Computed values

DFT-r2SCAN run on CuTbAs2 (P4/nmm) finished: volume-normalised absorption cross-section of a small spherical particle in water over 400–700 nm = 16 μm²/μm³, volume-normalised absorption cross-section of a small spherical particle in water over 700–1350 nm = 6.2 μm²/μm³
DFT-r2SCAN run on Cu6Sr2As3 (P-62m) finished: volume-normalised absorption cross-section of a small spherical particle in water over 400–700 nm = 16 μm²/μm³, volume-normalised absorption cross-section of a small spherical particle in water over 700–1350 nm = 5.3 μm²/μm³
DFT-r2SCAN run on Rh5Ti4Y (P4/mmm) finished: volume-normalised absorption cross-section of a small spherical particle in water over 400–700 nm = 11 μm²/μm³, volume-normalised absorption cross-section of a small spherical particle in water over 700–1350 nm = 6.2 μm²/μm³
DFT-r2SCAN run on Zr (R-3m) finished: volume-normalised absorption cross-section of a small spherical particle in water over 400–700 nm = 13 μm²/μm³, volume-normalised absorption cross-section of a small spherical particle in water over 700–1350 nm = 4.2 μm²/μm³